First-principles data

compound	symmetry	method	absorption of a small sphere in water (400 to 700 nm) [μm²/μm³]	absorption of a small sphere in water (700 to 1350 nm) [μm²/μm³]
Hf2Ta2Pd	I4/mmm	r²SCAN	14	4.8
NiPt$_{2}$Rh	Cmmm	r²SCAN	11	2.3
BCRu$_{6}$Sc$_{2}$	Fm$\bar{3}$m	r²SCAN	7.1	7.0
Al$_{4}$CaPd$_{6}$	P$\bar{6}$m2	r²SCAN	21	5.4
Y6Ag5Ga	Cmmm	r²SCAN	26	8.5
MgCuAl3	Pnma	r²SCAN	7.2	2.5
Y5PdIn2	Pbam	r²SCAN	23	6.0
AgAu	I4$_{1}$/amd	r²SCAN	40	0.97